DFT results

ScInN2 (R3m, rhombohedral) was studied in PET-OMat-S+D3(BJ) (machine-learned potential) (remark: without LO-TO splitting), where its maximum zone-center phonon frequency (no LO-TO splitting) equals 582 cm⁻¹.
Within PBEsol, TiNbN2 (I41/amd, tetragonal) (remark: doubtful: it includes the strain energy of another functional's geometry) is found to have a heat of formation of -1.8 eV per atom.
Zn2SSe (P-4m2, tetragonal) (biaxially strained by +1.5% in the (001) plane) was studied in HSE06@PBE, where its calculated band gap equals 2.6 eV.
Ag3NO4 (P-43n, cubic) was studied in MACE-MPA-0 (machine-learned potential), where its V/N equals 13 A^3/atom.
FeCo7 (P4/mmm, tetragonal) (+1.12% shear deformation between [110] and [001]) was studied in EAM (force field), where its elastic strain energy equals 0.430 meV atom⁻¹ and its shear stress equals 1.106 GPa.
Within PBEsol, Pt6GeSi2 (P31m, trigonal) is found to have a density of states N(E) averaged over approximately EF ± 0.2 eV of 0.184 states/eV per atom.
Within PBEsol, Au2CuSn3 (Cm, monoclinic) (biaxially strained by -1% in the (010) plane) (remark: doubtful) is found to have a density of states N(E) averaged over approximately EF ± 0.4 eV of 0.369 states/eV per atom.
Within PBE+U, NiAl3O6 (Pc, monoclinic) is found to have a largest on-site spin moment of 1.430 μ_B.